- MgHf3N (Cmcm), As dopant on a N site (AsN), 25% As: SOGGA11 density of states within about 0.4 eV of the Fermi level 0.561 states/eV per atom
- Y2ScCu3(110) slab (P4/mmm), 9.5 Å film: r2SCAN density of states within about 0.2 eV of the Fermi level 0.858 states/eV per atom
- HfTaB4(11-20) slab (P6/mmm), 6.2 Å film: PBEsol work function 4.79 eV
- GaAlAs2 (P3m1): LDA calculated widest gap near the Fermi level 0.750 eV, calculated gap between filled and empty levels 0.750 eV